Simulation summary

compound & symmetry & case & functional & remark & result & expt. \\
\hline
In3Ga3S8 & Imm2 & neutral In vacancy (6-fold site), 28-atom cell & r²SCAN & - & mean outward shift of the defect site's first shell of neighbours -0.060 Å; largest shift of a host atom 0.813 Å & - \\
epsilon-FeSi & P213 & (001) surface plane, slab thickness = 6.6 Å & HSE & - & calculated band gap 0.00 eV & bulk FeSi (cubic, P213): band gap 0.06 eV (approximate, below 100 K; gap closes at higher temperature) \\
MnP-type NiSi & Pnma & (001) surface plane, slab thickness = 8.3 Å & LDA & - & density of states within about 0.2 eV of the Fermi level 0.467 states/eV per atom & - \\
Rb2K2Zn2SiGe & Amm2 & - & GGA-PBEsol & - & bulk modulus 17 GPa & - \\
cubic AlPt3 & - & - & GGA-PBEsol & - & bulk modulus 254 GPa & - \\
CoAlCl6 & C2 & sheet, 2 layers & HLE17 & - & electron affinity 7.38 eV & - \\
Ag6GaSn & P4/mmm & - & r²SCAN & - & lattice constant a 4.178 Å; lattice constant c 8.195 Å & - \\
Se2V & P-6m2 & nanosheet, number of layers: 3 & r2SCAN+D3(BJ) & doubtful & ionization potential 5.60 eV & - \\
Cu3Sn4Sr2Zn & C222 & bismuth substituting for tin (Bi_{Sn}) (site 1 of 3), 1 out of 12 & HSE & - & substitution energy 0.14 eV & - \\
Ag7AuTi4 & I4mm & - & EAM (force field) & - & volume 17.4 Å³ per atom & - \\
CsRbAg2HfSe4 & P2 & neutral Hf vacancy, 36-atom cell & GGA-PBEsol & doubtful: the moment doesn't fit the electron count, so bands are partly filled on this k-mesh & calculated widest gap near the Fermi level 1.380 eV; calculated gap between filled and empty levels 0.000 eV & - \\
ordered In0.4Al0.6P0.2Sb0.8 & Imm2 & tin substituting for antimony (Sn_{Sb}) (site 2 of 4), 1 out of 20 & r2SCAN+D3(BJ) & doubtful & net spin moment of the cell 0.202 μB; largest spin moment on one atom 0.026 μB & - \\
SbTi3 & I4/mcm & (101) surface plane, slab thickness = 11.6 Å & GGA-PBEsol & - & work function 3.69 eV & - \\
Al12W & Im-3 & zinc substituting for aluminum (Zn_{Al}), 1 out of 24 & HSEsol+SOC & - & density of states within about 0.4 eV of the Fermi level 0.299 states/eV per atom & - \\
Pd2Bi & P-62m & - & r²SCAN & - & volume 18.8 Å³ per atom & - \\
HfN2Sc & P4/mmm & bismuth substituting for hafnium (Bi_{Hf}), 1 out of 8 & r²SCAN & - & substitution energy 7.69 eV & - \\
As2S5 & Fdd2 & tellurium substituting for sulfur (Te_{S}) (next to 2 As), Te doping level: 3.33% & HSE & doubtful & lattice constant a 11.45 Å; lattice constant c 7.009 Å; change in volume per atom 1.569 % & - \\
Heusler AlCo2Nb & Fm-3m & antimony substituting for niobium (Sb_{Nb}), 1 out of 8 & MACE-MPA-0 (machine-learned potential) & - & substitution energy 1.35 eV & - \\
AgAuIn & I4mm & (110) surface plane, slab thickness = 10.1 Å & MVS & - & calculated band gap 0.00 eV & - \\
Ca2CrO6Ta & C2/m & - & r²SCAN & not the ground state & lattice constant a 9.418 Å; lattice constant b 5.478 Å; lattice constant c 5.479 Å & - \\
CaN4P2 & Cc & molybdenum substituting for phosphorus (Mo_{P}) (site 2 of 2), 1 out of 8 & LDA & - & net spin moment of the cell 1 μB & - \\
Au3In4 & I-43d & neutral indium-on-gold antisite (In_{Au}), Au-rich environment, 28 atoms per supercell & r2SCAN+SOC & - & defect formation energy 1.19 eV & - \\
N2S3Cl2 & P21 & sheet, 1 layer & HSE06+D3 & - & mean distance to the nearest neighbour 1.818 Å; height between the outermost atoms 2.803 Å; lattice constant a 5.451 Å; lattice constant b 6.486 Å & - \\
IrPtSr6 & P-31c & neutral platinum-on-iridium antisite (Pt_{Ir}), pure-element reservoirs, 32-atom supercell & MACE-MPA-0 (machine-learned potential) & - & defect formation energy -1.50 eV & - \\